Calculated properties

Task: estimate the r²SCAN with semicore states result for an O atom (bonded to 1 In, 1 Ga and 1 Zn at 1.80 to 2.09 Å) in low-density a-InGaZnO₄ model with ρ = 5.24 g·cm⁻³ (no defects, quench #6) (remark: such values missed their lab check; a learned potential made the glass; the sign means little, as η is near 1).
Answer: ¹⁷O QCC (C_Q) 4.62 MHz

Q: What does HSE06 on r²SCAN geometries give for an O atom (bonded to 1 In and 2 Ga at 1.85 to 2.28 Å) in a-In-Ga-O (cation ratio In:Ga = 1:2) (no defects, quench #1) (remark: such values missed their lab check; a learned potential made the glass)?
A: The ¹⁷O QCC (C_Q) is 4.52 MHz.